Rh(111) with adsorbed CH3C(C)NH was studied in rev-vdW-DF2, where its d(C_ads–Rh_surf), shortest equals 1.97 Å, its d(N_ads–Rh_surf), shortest equals 2.05 Å, its length of the longest C-C bond within the adsorbed species equals 1.49 Å, its C–H bond length in the adsorbate equals 1.10 Å, its C–N bond length in the adsorbate equals 1.32 Å and its N–H bond length in the adsorbate equals 1.02 Å.